Calculated properties

A Ga atom (bonded to 5 O; to 4 O without the defect; 3.46 Å from the defect) at interstitial H (charge -1; as H on metal; nearest metals Zn at 1.7 Å, Zn at 1.9 Å, Zn at 2.0 Å, Zn at 3.1 Å and Zn at 3.4 Å) in non-crystalline In–Ga–Zn oxide with [In]:[Ga]:[Zn] = 1:3:6 was studied in r²SCAN (remark: such values missed their lab check; a learned potential made the glass; usually not the lowest form at this charge; includes a lasting rearrangement of the glass), where its ⁷¹Ga quadrupolar coupling constant C_Q equals -14.0 MHz and its quadrupolar asymmetry equals 0.49. MgZnO2 (Pmc21) with Zr on 3.12% of the Mg sites (6.6×10²⁰ cm⁻³) (ordered alloy, periodic array of neutral dopants, at the undoped r2SCAN lattice, no spin-orbit coupling) was studied in r²SCAN (remark: not checked against measurements), where its Fermi energy above the conduction band edge for jellium doping of the pure host to the same electron density equals 1.101 eV. Within rev-vdW-DF2//r2SCAN+rVV10, the reaction Sn(OCH3)3* + F* → Sn vacancy + SnF(OCH3)3(g) at a top Sn atom (originally bonded to 6 F) on SnF4(001) surface (surface unit cell of 1.65 nm²) (remark: not checked against measurements) is found to have an E_des(etch product) of 3.85 eV. An O atom (of a hydroxyl; neighbours Zn at 2.17 Å (which has 5 O), In at 2.19 Å (5 O), In at 2.34 Å (6 O); H at 0.969 Å; 0.97 Å from the defect) at interstitial H (charge +1; as a hydroxyl; nearest metals Zn at 2.5 Å, In at 2.6 Å, In at 2.6 Å, In at 3.0 Å and Zn at 3.2 Å) in amorphous In-Zn mixed oxide with a molar In-to-Zn ratio of 5:1 was studied in r2SCAN ΔSCF (remark: a learned potential made the glass; without the cell's charged background, about 0.2 eV higher per unit of positive charge), where its oxygen 1s core-level binding energy minus its mean value in the film without defects equals 2.17 eV. the gas-phase ion-pair formation e⁻ + CrO2(OH)(OiPr) → CrO(OH)(OiPr)⁺ + O⁻ + e⁻ was studied in ωB97M-V//ωB97X-D3(BJ) (remark: not checked against measurements; the double hybrid and the other functionals disagree), where its thermodynamic threshold (T = 0 K) equals 11.23 eV. An In atom (bonded to 6 O; 3.74 Å from the defect) at interstitial H (charge -1; as a hydroxyl; nearest metals Ga at 2.3 Å, In at 2.7 Å, Zn at 2.7 Å, In at 2.9 Å and In at 3.0 Å) in non-crystalline In–Ga–Zn oxide with [In]:[Ga]:[Zn] = 2:1:3 was studied in r²SCAN (remark: not checked against measurements; a learned potential made the glass; the structure isn't a minimum in HSE06; it may ionize in a larger cell; metals trap two of the electrons, and in HSE06 such forms are almost never as stable as charge +1; without the cell's charged background, about 0.2 eV higher per unit of positive charge; with the core hole its sign may differ), where its In 1s XPS binding energy shift (initial-state approximation) referenced to the mean of all In sites in the defect-free film equals 0.25 eV and its ΔEB(In 1s, initial state) with respect to the same site in the defect-free cell equals 0.05 eV. splitting of Si(CH3)(OH)2–OSiH3 (a cluster mimicking low-k organosilica) at the Si–O bond by F⁻ in water (4 additional explicit water molecules, 1 M etchant, associative mechanism) was studied in LC-ωPBE-D3(BJ)/SMD//B3LYP-D4 (remark: this method missed its lab check), where its Gibbs free energy of association of the separated reactants into the reactant complex at 25 °C equals 15.8 kJ/mol, its first transition-state free energy referenced to the reactants at infinite separation (silicon–fluorine bond formation, 25 °C) equals 47.9 kJ/mol, its Gibbs free energy change for forming the intermediate adduct from the separated reactants at 25 °C equals 48.2 kJ/mol, its Gibbs energy at 25 °C of the second transition state, where the silicon–oxygen bond breaks, referenced to infinitely separated reactants equals 70.8 kJ/mol and its ΔGPC relative to isolated reactants (T = 25 °C) equals 36.5 kJ/mol. A C atom (bonded to 2 H and 2 C; one of 2 alike) of intact adsorbed BuSH on p(2×2) asymmetric-dimer reconstruction of clean Ge(100) (coverage = 0.78/nm2) was studied in r2SCAN ΔSCF on r2SCAN+rVV10 geometries (remark: its lab check passed, but had no case like this), where its BE(C 1s) relative to E_vac of the surface prior to adsorption (single-line experimental calibration) equals 289.99 eV. An In atom (bonded to 5 O; 3.95 Å from the defect) at interstitial H (charge -1; as H on metal; nearest metals Zn at 1.7 Å, In at 1.9 Å, Zn at 2.2 Å, In at 2.5 Å and Zn at 2.9 Å) in amorphous In-Zn mixed oxide with a molar In-to-Zn ratio of 1:3 was studied in HSE06 on r2SCAN geometries (remark: such values missed their lab check, which had only other elements; a learned potential made the glass; usually not the lowest form at this charge), where its ¹¹⁵In NQCC (C_Q) equals 186 MHz. An O atom (bonded to 2 In and 2 Ga; 3.19 Å from the defect) at an O vacancy (charge 0; the missing O was bonded to 2 In and 1 Ga; nearest metals In at 1.6 Å, Ga at 1.8 Å, In at 2.7 Å, Ga at 3.0 Å and Ga at 3.3 Å) in amorphous In-Ga mixed oxide with a molar In-to-Ga ratio of 1:2 was studied in r²SCAN (remark: not checked against measurements; a learned potential made the glass; with the core hole its sign may differ), where its O 1s XPS binding energy shift (initial-state approximation) referenced to the mean of all O sites in the defect-free film equals -0.12 eV and its ΔEB(O 1s, initial state) with respect to the same site in the defect-free cell equals -0.08 eV. Within harmonic transition-state theory on RPBE//rev-vdW-DF2, the reaction NH3* → NH2* + H* on Mo(321) precovered with 1.2 C6H6 per nm² (1.67 nm² cell) is found to have a log10 k_fwd (s⁻¹) at 200 °C of 6.7, a log10 k_fwd (s⁻¹) at 300 °C of 7.7, a log10 k_fwd (s⁻¹) at 400 °C of 8.3 and a lg(k_rev/s⁻¹) at 300 °C, site-normalised, unit coverages of -4.4. Within r²SCAN, an O atom (bonded to 3 In and 1 Zn; 3.66 Å from the defect) at an O vacancy with one H 2.5 Å away (charge -1; as H on metal; the missing O was bonded to 2 In and 1 Ga; the metals nearest to the vacant site are In at 1.4 Å, Ga at 1.6 Å, In at 2.2 Å, In at 3.2 Å and In at 3.5 Å) in non-crystalline In–Ga–Zn oxide with [In]:[Ga]:[Zn] = 10:1:1 (remark: not checked against measurements; a learned potential made the glass; metals trap two of the electrons, and in HSE06 such forms are almost never as stable as charge +1; without the cell's charged background, about 0.2 eV higher per unit of positive charge; with the core hole its sign may differ) is found to have an O 1s XPS binding energy shift (initial-state approximation) referenced to the mean of all O sites in the defect-free film of -0.17 eV and a ΔEB(O 1s, initial state) with respect to the same site in the defect-free cell of 0.08 eV. Within BEEF-vdW on rev-vdW-DF2 geometries, an ordered monolayer of the phosphonic acid C11H26NO3P (R-PO(OH)2 → RPO3H* + H*, R = 11-aminoundecyl, H* on a surface anion) on bare α-Al2O3(0001) (2.56 molecules per nm², 1 per cell) (remark: not checked against measurements; protons moved, so the layer isn't quite the equation's product; includes a rearrangement of the surface) is found to have a grafting energy per molecule from the vapour onto the ungrafted surface (favourable when negative) of -4.71 eV. Within ωB97M-V/SMD//B3LYP-D4, aqueous W-O scission with H3PO4 as the etching species (WO2(OH)-OWO2OH cluster for WO3) (1 further explicit water, [etchant] = 1 M, path with the metal binding the incoming group first) (remark: this method missed its lab check; the metal has fewer neighbors than in many solids, so may react far more easily than its film; the metal may hold too few waters; ωB97M-V's barriers on metals are below measured ones; forms with a further bridge, which can be much lower, were left out) is found to have a gas-phase ΔEel part of the activation Gibbs energy at 25 °C of -2.1 kJ/mol, a solvation contribution to the Gibbs free energy of activation (implicit solvent, 25 °C) of 46.0 kJ/mol, a ΔZPE term of the free-energy barrier ΔG‡ at 25 °C of -7.3 kJ/mol, a thermal enthalpy component of the free energy barrier at 25 °C of 0.7 kJ/mol and a −TΔS contribution to ΔG‡ at 25 °C of -2.8 kJ/mol. A pair made of Ta on the Hf site and La on the Hf site in ordered Hf0.5Zr0.5O2 (No. 7) (polar orthorhombic phase, Hf and Zr in alternate (001) planes, charge 0, atom: Ta with 7 O at 1.88 to 2.24 Å, part of the defect) was studied in PBEsol ΔSCF on r2SCAN geometries (remark: such values missed their lab check, which had only other elements; the frozen core may make Ta's shifts 10 to 20% too large), where its ΔEB(Ta 4f) relative to Ta_Hf (q = +1) equals -0.24 eV. Within RPBE//r2SCAN+rVV10, the reaction O-Ga(NMe2)2* + NH3 → O-Ga(NH2)(NMe2)* + HNMe2 (co-reactant's ligand exchange; following O-H* + Ga(NMe2)3 → O-Ga(NMe2)2* + HNMe2; the grafted Ga is bonded to one O and one OH of the surface) on hydroxylated α-cristobalite SiO2(101) (single silanols, 4.9 OH/nm²) (1.63 nm² surface cell) (remark: r2SCAN+rVV10 missed its lab check on barriers; a barrierless path may exist; a higher saddle may lie on the way; the path ends above the lowest product, and the step's own rise may be far lower; the saddle covers only a later part of the step) is found to have an overall energy barrier including desorption (largest rise from any state to a subsequent one) of 0.61 eV.